Calculated properties

At the BEEF-vdW level, cubic WMoPtAl in F4̄3m, cubic shows a V/N of 16 Å³ per atom.

At the HSEsol level, tetragonal Ti₂ZrVGe₂ in P4̄m2, tetragonal (-1% equibiaxial strain in (001)) shows a V/N of 16 Å³ per atom.

According to SCAN0, trigonal CsYBiH in P3m1, trigonal has a V/N of 38 Å³ per atom.

At the HSE03 level, monoclinic CoAlSi in P2₁/m, monoclinic (at a pressure of 9 GPa) shows a V/N of 13 Å³ per atom.